r2SCAN + Boltzmann transport with a constant mean free path gives LaPtGe (I41md, tetragonal) (r2SCAN structure) (remark: this method missed its lab check) an ordinary low-field Hall coefficient RH for B ∥ a at 295 K (negative for electrons) of 3.19 ×10⁻¹⁰ m³/C, an ordinary Hall coefficient R0 in the low-field limit (T = 295 K, H ∥ c, negative for electrons) of 0.008 ×10⁻¹⁰ m³/C and an ordinary Hall effect (OHE) coefficient averaged over orientations at 295 K (weak field, negative for electrons) of 2.13 ×10⁻¹⁰ m³/C.
r2SCAN+rVV10//rev-vdW-DF2 predicts that splitting of chemisorbed CH3CHCH into adsorbed CH3CHC and a hydrogen adatom on Al-terminated θ-CuAl2(001) (remark: the same calculation in rev-vdW-DF2 missed its lab check) has an intrinsic activation energy of the surface step, from the adsorbed reactant of 1.27 eV.
HSE06 on r2SCAN geometries gives an O atom (bonded to 1 In and 2 Zn at 1.85 to 2.08 Å) in amorphous InGaZnO4 of low density (4.75 g/cm³) (defect-free, quenched sample 2) (remark: such values missed their lab check; a learned potential made the glass) a ¹⁷O C_Q of 5.98 MHz.
B2GP-PLYP-D3(BJ)//ωB97X-D3(BJ) predicts that gaseous Co(MeCp)⁻ (quartet, anion of: (methylcyclopentadienyl)cobalt) (remark: the doublet is spin-contaminated, so the true gap may differ much) has a change in electronic energy from quartet to doublet of 0.28 eV.